1. F-43m GaP(110)/Fm-3m K2S(110) junction: r2SCAN+rVV10 separation work 0.68 J m-2, shortest nearest-neighbor distance across the interface 2.34 Å, interfacial dipole energy 2.82 eV